{"formula": "Co (0001), bare", "case": "reaction Hf(NMe2)4 → C8H23HfN4* + H* (by C-H scission; Hf(NMe2)4 = tetrakis(dimethylamido)hafnium) at a full inhibitor layer of ethanol (bound by EtOH → C2H5O* + ½ H2; 5.4 per nm²), cell footprint 1.47 nm²", "xc": "optB88-vdW//r2SCAN+rVV10", "remark": "not checked against measurements; an unconfirmed saddle; the inhibitors move aside, over an unknown barrier", "saddle-point energy relative to the isolated reactants [eV]": 0.97, "ΔE‡ (from the adsorbed state) [eV]": 1.83}
{"formula": "amorphous SiO2 with 4.1 OH per nm²", "case": "reaction [C3H8Si]H* + RuO4 → [C3H8Si]ORuO2(OH)* at a full inhibitor layer of (dimethylamino)trimethylsilane (bound by SiMe3(NMe2) + H* → SiC3H9* + C2H7N; 2.8 per nm²), less one molecule per cell,, 1.45 nm² cell", "xc": "rev-vdW-DF2//r2SCAN+rVV10", "remark": "not checked against measurements; one patch of a glass that a learned potential made; the slab has a lower form", "saddle-point energy relative to the isolated reactants [eV]": 0.95, "ΔE‡ (from the adsorbed state) [eV]": 1.32, "reaction energy before product desorption, relative to the separated reactants [eV]": -0.44}
{"formula": "amorphous HfO2 with 6.7 OH per nm²", "case": "reaction Hf(MeCp)2Me2 → Hf(MeCp)2Me* + Me* (Hf(MeCp)2Me2 = dimethylbis(methylcyclopentadienyl)hafnium), 1.19 nm² cell", "xc": "r2SCAN+rVV10", "remark": "this method missed its lab check on barriers; a lower path may exist; one patch of a glass that a learned potential made; other bonds change too", "saddle-point energy relative to the isolated reactants [eV]": 0.05}
{"formula": "bare Ru(0001)", "case": "reaction Hf(NMe2)4 → C8H23HfN4* + H* (by C-H scission; Hf(NMe2)4 = tetrakis(dimethylamido)hafnium) at a full inhibitor layer of trimethylamine (bound by NMe3 → C3H8N* + ½ H2; 3.2 per nm²), 1.57 nm² cell", "xc": "rev-vdW-DF2//r2SCAN+rVV10", "remark": "not checked against measurements", "saddle-point energy relative to the isolated reactants [eV]": 0.72, "ΔE‡ (from the adsorbed state) [eV]": 1.40, "TS energy on the inhibited surface relative to that on the uninhibited surface, each at its best site [eV]": 3.56, "reaction energy before product desorption, relative to the separated reactants [eV]": 0.19}
{"formula": "amorphous WO3 with 4.1 OH per nm² (a model of tungsten's native oxide)", "case": "reaction O-H* + Hf(NMe2)4 → O-Hf(NMe2)3* + HNMe2 (Hf(NMe2)4 = tetrakis(dimethylamido)hafnium) at a full inhibitor layer of bis(dimethylamino)dimethylsilane (bound by SiMe2(NMe2)2 + 2 H* → SiC4H13N* + C2H7N; 2.0 per nm²), less one molecule per cell,, 1.46 nm² cell", "xc": "r2SCAN+rVV10", "remark": "not checked against measurements; from a constrained structure, not a true saddle; one patch of a glass that a learned potential made; the true top may be higher", "saddle-point energy relative to the isolated reactants [eV]": -0.12, "ΔE‡ (from the adsorbed state) [eV]": 0.82, "TS energy on the inhibited surface relative to that on the uninhibited surface, each at its best site [eV]": 1.28}
{"formula": "Cu (111), bare", "case": "reaction HfCp(NMe2)3 → C11H22HfN3* + H* (by C-H scission; HfCp(NMe2)3 = (cyclopentadienyl)tris(dimethylamido)hafnium) at a full inhibitor layer of 1,2,4-triazole (bound by triazole → C2H2N3* + ½ H2; 5.4 per nm²), cell footprint 1.48 nm²", "xc": "optB88-vdW//r2SCAN+rVV10", "remark": "not checked against measurements; an unconfirmed saddle; the inhibitors move aside, over an unknown barrier", "saddle-point energy relative to the isolated reactants [eV]": -0.15, "ΔE‡ (from the adsorbed state) [eV]": 1.41, "TS energy on the inhibited surface relative to that on the uninhibited surface, each at its best site [eV]": 0.38}
{"formula": "bare Mo(110)", "case": "reaction Mo(CO)6 → Mo(CO)5* + CO* at a full inhibitor layer of benzotriazole (bound by benzotriazole → C6H5N3*; 2.0 per nm²), 1.54 nm² cell", "xc": "optB88-vdW//r2SCAN+rVV10", "remark": "not checked against measurements; a higher saddle may lie on the way; from a constrained structure, not a true saddle; the inhibitors move aside, over an unknown barrier", "saddle-point energy relative to the isolated reactants [eV]": -0.92, "TS energy on the inhibited surface relative to that on the uninhibited surface, each at its best site [eV]": 3.40}
{"formula": "W (110), bare", "case": "reaction Hf(OtBu)4 → Hf(OtBu)3* + OtBu* (Hf(OtBu)4 = tetrakis(tert-butoxo)hafnium) at a full inhibitor layer of butylphosphonic acid (bound by BuPO3H2 → PC4H10O3* + ½ H2; 5.4 per nm²), less one molecule per cell,, cell footprint 1.48 nm²", "xc": "optB88-vdW//r2SCAN+rVV10", "remark": "not checked against measurements; a surface atom is drawn up, over an unknown barrier; from a constrained structure, not a true saddle; the inhibitors move aside, over an unknown barrier; the reference layer relaxed to a lower form", "saddle-point energy relative to the isolated reactants [eV]": 9.37, "ΔE‡ (from the adsorbed state) [eV]": 10.51, "TS energy on the inhibited surface relative to that on the uninhibited surface, each at its best site [eV]": 11.79}